{"formula": "tetragonal ScZrRuAu", "sg": "P4mm, No. 99", "xc": "PBEsol", "calculated E_gap [eV]": 0.00}
{"formula": "tetragonal SrCa2Ga", "sg": "P4/mmm, No. 123", "xc": "HSE06", "calculated E_gap [eV]": 0.00}
{"formula": "rhombohedral In7As2Sb5", "sg": "R3m, No. 160", "xc": "MS-B86bl", "calculated E_gap [eV]": 0.00}
{"formula": "tetragonal RbLiZnS2", "sg": "I-4m2, No. 119", "xc": "HSE06", "calculated E_gap [eV]": 3.73}